According to binary-encounter-Bethe (BEB) theory on Hartree-Fock orbitals with an ωB97M-V threshold, gaseous GaMe2(hfac) (name: (hexafluoroacetylacetonato)dimethylgallium) (remark: this method missed its lab check) has a maximum total electron-impact ionization cross section of 22.8 Å².